First-principles data

According to HSE06 hybrid DFT, a S substitutional on N in beta-N4Si3 (charge -2, spin 1/2, on the N site with 3 Si at a mean 1.74 Å, about C1 symmetry, nucleus: N with 3 Si at 1.71 to 1.80 Å, 1.8 Å from the atom with the most spin) (remark: this charge is never the stable one) has an isotropic hyperfine parameter A_iso of ¹⁴N of 44.5 MHz, a nitrogen-14 anisotropic hyperfine parameter (A∥ − a)/2 of 3.03 MHz, a ¹⁴N nuclear quadrupole coupling constant of -2.37 MHz, an EFG asymmetry parameter η of 0.11, a local spin population from Voronoi analysis of 0.075 electrons and an integrated s spin density inside the atomic PAW sphere of 0.014 electrons.
At the r2SCAN on HSE06 geometries level, a Fe substitutional on Si in sinoite (N2OSi2) (charge -2, spin 2, about C1 symmetry, nucleus: N with 2 Si at 1.64 Å and 1 Fe at 1.98 Å, 1.98 Å from the atom with the most spin, mean of 2 alike) (remark: in a test radical the isotropic part was over 25% off the all-electron value) shows an isotropic hyperfine parameter A_iso of ¹⁴N of 3.68 MHz and a nitrogen-14 anisotropic hyperfine parameter (A∥ − a)/2 of 0.60 MHz.
At the r2SCAN on HSE06 geometries level, a complex of a Ga substitutional on Si and a N substitutional on O in α-quartz O2Si (charge 0, spin 1, about C1 symmetry, nucleus: N with 1 Si at 1.77 Å and 1 Ga at 2.00 Å, part of the defect and with the most spin) (remark: in a test radical the isotropic part was over 25% off the all-electron value) shows an isotropic hyperfine parameter A_iso of ¹⁴N of 50.7 MHz and a nitrogen-14 anisotropic hyperfine parameter (A∥ − a)/2 of -21.8 MHz.
According to DD-PBE0 on HSE06 geometries, a gallium–nitrogen divacancy in wurtzite GaN in P6_3mc (charge -1, spin 1/2, about C1 symmetry, nucleus: N with 4 Ga at 1.94 to 1.96 Å, 2.97 Å from the atom with the most spin) has an isotropic hyperfine parameter A_iso of ¹⁴N of 4.06 MHz, a nitrogen-14 anisotropic hyperfine parameter (A∥ − a)/2 of 2.11 MHz, a ¹⁴N nuclear quadrupole coupling constant of 0.05 MHz and a local spin population from Voronoi analysis of 0.037 electrons.
According to r2SCAN on HSE06 geometries, a N substitutional on O in periclase (MgO) (charge +2, spin 1/2, about C2v symmetry, nucleus: N with 1 O at 1.46 Å and 4 Mg at 1.98 to 2.33 Å, part of the defect and with the most spin) (remark: this charge is never the stable one; in a test radical the isotropic part was over 25% off the all-electron value) has an isotropic hyperfine parameter A_iso of ¹⁴N of 46.2 MHz and a nitrogen-14 anisotropic hyperfine parameter (A∥ − a)/2 of 37.9 MHz.
At the DD-PBE0 on HSE06 geometries level, a complex of a C substitutional on O and a N substitutional on O in α-Al2O3 (charge +1, spin 1, about C1 symmetry, nucleus: N with 1 C at 1.37 Å and 3 Al at 1.90 to 2.05 Å, part of the defect, 1.37 Å from the atom with the most spin) (remark: the ground state is unsure) shows an isotropic hyperfine parameter A_iso of ¹⁴N of 3.78 MHz, a nitrogen-14 anisotropic hyperfine parameter (A∥ − a)/2 of 5.63 MHz, a ¹⁴N nuclear quadrupole coupling constant of 1.82 MHz and a local spin population from Voronoi analysis of 0.370 electrons.
According to DD-PBE0 on HSE06 geometries, a N substitutional on O in bixbyite In2O3 in Ia-3 (charge +3, spin 1, about C1 symmetry, nucleus: N with 1 O at 1.26 Å and 1 In at 2.32 Å, part of the defect and with the most spin) has an isotropic hyperfine parameter A_iso of ¹⁴N of 18.7 MHz, a nitrogen-14 anisotropic hyperfine parameter (A∥ − a)/2 of -17.3 MHz, a ¹⁴N nuclear quadrupole coupling constant of 1.94 MHz and a local spin population from Voronoi analysis of 1.221 electrons.
According to DD-PBE0 on HSE06 geometries, an Al antisite on the N site in wurtzite AlN in P6_3mc (charge -1, spin 1/2, about Cs symmetry, nucleus: N with 4 Al at 1.85 to 1.93 Å, 3.33 Å from the atom with the most spin, mean of 2 alike) has an isotropic hyperfine parameter A_iso of ¹⁴N of 3.48 MHz, a nitrogen-14 anisotropic hyperfine parameter (A∥ − a)/2 of 0.85 MHz and a local spin population from Voronoi analysis of 0.014 electrons.
According to r2SCAN on HSE06 geometries, a complex of a N substitutional on O and a N substitutional on O in monoclinic HfO2 in P2_1/c (charge +2, spin 1, on the O site with 3 Hf at a mean 2.08 Å and the O site with 3 Hf at a mean 2.08 Å, about C1 symmetry, nucleus: N with 1 N at 1.27 Å and 3 Hf at 2.26 to 2.35 Å, part of the defect, 1.27 Å from the atom with the most spin) (remark: in a test radical the isotropic part was over 25% off the all-electron value) has an isotropic hyperfine parameter A_iso of ¹⁴N of 19.0 MHz and a nitrogen-14 anisotropic hyperfine parameter (A∥ − a)/2 of -9.75 MHz.
At the r2SCAN on HSE06 geometries level, a N substitutional on O in hafnon (HfO4Si) (charge +3, spin 1, about C1 symmetry, nucleus: N with 1 O at 1.29 Å and 2 Hf at 2.52 to 2.89 Å, part of the defect and with the most spin) (remark: this charge is never the stable one; a lower, rearranged state exists; in a test radical the isotropic part was over 25% off the all-electron value) shows an isotropic hyperfine parameter A_iso of ¹⁴N of 52.1 MHz and a nitrogen-14 anisotropic hyperfine parameter (A∥ − a)/2 of -21.9 MHz.
At the PBEsol on HSE06 geometries level, a complex of a N vacancy and a H interstitial in h-BN in P6_3/mmc (at the measured lattice, charge +1, spin 1/2, about Cs symmetry, nucleus: N with 3 B at 1.39 to 1.47 Å, 1.39 Å from the atom with the most spin, mean of 2 alike) (remark: this charge is never the stable one) shows an isotropic hyperfine parameter A_iso of ¹⁴N of 8.03 MHz, a nitrogen-14 anisotropic hyperfine parameter (A∥ − a)/2 of 1.95 MHz, a ¹⁴N nuclear quadrupole coupling constant of 0.32 MHz and a local spin population from Voronoi analysis of 0.024 electrons.
At the PBEsol on HSE06 geometries level, a complex of a C substitutional and a N interstitial in c-Si (charge 0, spin 1/2, about C1 symmetry, nucleus: N with 3 Si at 1.73 to 1.79 Å, part of the defect, 1.73 Å from the atom with the most spin) shows an isotropic hyperfine parameter A_iso of ¹⁴N of 4.25 MHz, a nitrogen-14 anisotropic hyperfine parameter (A∥ − a)/2 of 0.61 MHz, a ¹⁴N nuclear quadrupole coupling constant of -2.21 MHz and a local spin population from Voronoi analysis of 0.015 electrons.